DFT results

We ran PBEsol on the (110) face of cubic ErAs (space group #225) (t_film = 4.0 Å) (remark: not the ground state) and found that its magnetic moment is 1.47 μB per atom.

When the (110) face of fcc Pd (t_film = 5.5 Å) is calculated with vdW-DF-C09, the calculated band gap Eg is 0.00 eV. As measured, bulk Pd (Fm-3m) has a band gap of 0 eV (a metal, no gap).